{"compound": "La0.5Bi0.5ScO3/SrZr0.25Sn0.75O3 on BaSnO3(001)", "method": "a dielectric-dependent hybrid + spin-orbit coupling", "valence band offset of La0.5Bi0.5ScO3 with respect to SrZr0.25Sn0.75O3 [eV]": 1.146, "computed band gap of La0.5Bi0.5ScO3 [eV]": 3.858, "computed band gap of SrZr0.25Sn0.75O3 [eV]": 5.075}